formula & case & method & remark & result \\
\hline
amorphous In-Ga mixed oxide with a molar In-to-Ga ratio of 3:1 & O atom (bonded to 4 In; 2.74 Å from the defect) at an O vacancy (charge +2; the missing O was bonded to 3 In; nearest metals In at 2.5 Å, In at 2.6 Å, In at 2.9 Å, Ga at 3.1 Å and In at 3.2 Å) & LAK on r2SCAN geometries & such values missed their lab check; a learned potential made the glass; includes a lasting rearrangement of the glass & quadrupole coupling C_Q of ¹⁷O -3.00 MHz \\
amorphous indium gallium zinc oxide with an atomic ratio of In:Ga:Zn = 1:4:1 & O atom (bonded to 3 Ga; 3.06 Å from the defect) at an O vacancy holding one H (charge -1; as H on metal; the missing O was bonded to 3 Ga; nearest metals Ga at 1.7 Å, Ga at 1.7 Å, Ga at 1.7 Å, Ga at 3.5 Å and Ga at 3.7 Å) & HSE06 on r2SCAN geometries & such values missed their lab check; a learned potential made the glass; metals trap two of the electrons, and in HSE06 such forms are almost never as stable as charge +1; the sign means little, as η is near 1 & quadrupole coupling C_Q of ¹⁷O -5.16 MHz \\
amorphous Ga$_{2}$O$_{3}$ (a-Ga$_{2}$O$_{3}$) & O atom (bonded to 3 Ga; 3.15 Å from the defect) at interstitial H (charge -1; as a hydroxyl; nearest metals Ga at 2.4 Å, Ga at 2.4 Å, Ga at 2.5 Å, Ga at 3.0 Å and Ga at 3.2 Å) & r²SCAN & such values missed their lab check; a learned potential made the glass; metals trap two of the electrons & quadrupole coupling C_Q of ¹⁷O 6.04 MHz; field-gradient asymmetry η 0.56 \\
amorphous In-Zn oxide (In:Zn = 2:1) & O atom (bonded to 3 In and 1 Zn; 3.03 Å from the defect) at interstitial H (charge +1; as a hydroxyl; nearest metals Zn at 2.4 Å, Zn at 2.6 Å, In at 2.7 Å, In at 2.9 Å and In at 2.9 Å) & HSE06 on r2SCAN geometries & such values missed their lab check; a learned potential made the glass & quadrupole coupling C_Q of ¹⁷O 2.82 MHz \\
amorphous indium gallium zinc oxide with an atomic ratio of In:Ga:Zn = 1:3:6 & O atom (bonded to 1 In, 1 Ga and 1 Zn; 2.95 Å from the defect) at an O vacancy with one H 3.6 Å away (charge -1; as H on metal; the missing O was bonded to 4 Zn; the metals nearest to the vacant site are Zn at 1.6 Å, In at 1.6 Å, Zn at 1.9 Å, Zn at 3.3 Å and Zn at 3.5 Å) & r²SCAN & such values missed their lab check; a learned potential made the glass; metals trap two of the electrons, and in HSE06 such forms are almost never as stable as charge +1 & quadrupole coupling C_Q of ¹⁷O 5.34 MHz; field-gradient asymmetry η 0.24 \\
amorphous indium gallium zinc oxide with an atomic ratio of In:Ga:Zn = 2:1:3 & O atom (bonded to 1 In, 1 Ga and 1 Zn; 3.94 Å from the defect) at an O vacancy (charge 0; the missing O was bonded to 1 In and 2 Zn; nearest metals Zn at 1.2 Å, In at 1.8 Å, Zn at 2.5 Å, Zn at 3.3 Å and Zn at 3.3 Å) & r²SCAN & such values missed their lab check; a learned potential made the glass & quadrupole coupling C_Q of ¹⁷O 4.98 MHz; field-gradient asymmetry η 0.49 \\
amorphous indium gallium zinc oxide with an atomic ratio of In:Ga:Zn = 2:3:1 & O atom (bonded to 2 In and 1 Ga; 3.34 Å from the defect) at an O vacancy (charge 0; the missing O was bonded to 1 In and 2 Ga; nearest metals Ga at 1.6 Å, Ga at 1.6 Å, In at 2.3 Å, Ga at 3.5 Å and Ga at 3.8 Å) & HSE06 on r2SCAN geometries & such values missed their lab check; a learned potential made the glass & quadrupole coupling C_Q of ¹⁷O -3.39 MHz \\
amorphous In-Ga oxide (In:Ga = 1:5) & O atom (bonded to 1 In and 3 Ga at 1.88 to 2.21 Å), defect-free, quenched sample 6 & r2SCAN with semicore states & such values missed their lab check; a learned potential made the glass & quadrupole coupling C_Q of ¹⁷O -2.36 MHz \\